Computed values

At the rev-vdW-DF2 level, SiClI* → SiI* + Cl* on the Si-terminated tetragonal MoSi2(112) surface shows a stretched Cl-Si bond length in the TS geometry (bond breaking) of 2.31 angstrom, a ν_imag of the transition state (magnitude, slab frozen) of 66 1/cm, a net adsorbate charge at the transition state from Bader analysis of -0.37 e and a ZPE(TS) − ZPE(reactant state) of -0.02 eV.
According to transition-state theory on r2SCAN+rVV10, the reaction (O)2Hf(NEtMe)2* + H2O → (O)2Hf(NEtMe)(OH)* + HNEtMe (co-reactant's ligand exchange; following O-H* + Hf(NEtMe)4 → O-Hf(NEtMe)3* + HNEtMe and then O-H* + O-Hf(NEtMe)3* → (O)2Hf(NEtMe)2* + HNEtMe; the grafted Hf is bonded to three O of the surface) on monoclinic HfO2(-111) with hydroxyl coverages of 2.3 OH/nm² (terminal) and 2.3 OH/nm² (bridging) (lateral cell area of 1.31 nm²) (remark: this method missed its lab check on barriers; the products lie above the transition state) has a log k (base 10, s⁻¹) referenced to the adsorbed state, T = 100 °C of 3.9, a log k (base 10, s⁻¹) referenced to the adsorbed state, T = 200 °C of 5.8, a log k (base 10, s⁻¹) referenced to the adsorbed state, T = 300 °C of 7.1 and a log k (base 10, s⁻¹) referenced to the adsorbed state, T = 400 °C of 8.0.
At the HSE06 (partly with r2SCAN force constants) + T-matrix and Boltzmann transport level, a substitutional Cu impurity at the Al site in α-Al2O3 [R-3c] (neutral charge state, spin moment 2 μB, defect density 1×10²⁰ cm⁻³) (remark: the same calculation in r2SCAN missed its lab check; leaves out scattering by the defect's spin or reorientation) shows a phonon thermal conductivity normal to the c-axis at 300 K of 32.9 W/mK and a c-axis lattice thermal conductivity κL at 300 K of 34.1 W/mK.
At the HSE06 at r2SCAN's lattice level, a substitutional Si impurity at the Ga site adjacent to the O vacancy in InGaZnO4 (indium gallium zinc oxide) [P2/m] (Ga and Zn ordered in rows, charge +1, C1 but nearly Cs symmetry, local vibrational mode: the highest of 4, mainly a stretch of O-Si) (remark: its lab check passed, but had no case like this) shows a harmonic frequency ω of 920 1/cm.